AlGeO3 (No. 162), external pressure of 10 GPa by DFT (r2SCAN) → min. optical phonon freq. at Γ (imag. as negative) 201.2 cm^-1, mean phonon thermal conductivity κph at a temperature of 300 K 58.87 W/(m K), in-plane (⊥ c) lattice thermal conductivity at 300 K 68.92 W/(m K), c-axis lattice thermal conductivity at 300 K 38.78 W/(m K), lattice thermal conductivity (κxx + κyy + κzz)/3 at 300 K with one isotope per element 61.45 W/(m K)
ordered Sn0.375Ge0.25Si0.375 (No. 8) by GFN1-xTB (tight binding) → shear modulus (VRH average) 20.44 GPa, isotropic Young's modulus in the Voigt–Reuss–Hill (VRH) scheme 55.39 GPa, ω_max(Γ) of the simulation cell 376.1 cm^-1, energy of mixing ΔE_mix (reference states: Ge5Si3 and Sn5Si3, both in space group Cm) -138.3 meV atom⁻¹, polycrystalline Poisson's ratio ν (Hill average) 0.355, hardness (Vickers, empirical estimate) 3.087 GPa
SrGeF6 (Fm-3m) by TM → calculated band gap 6.3 eV
Pt5InP (No. 123) by HSEsol → density of states within about 0.2 eV of the Fermi energy 0.123 states/eV per atom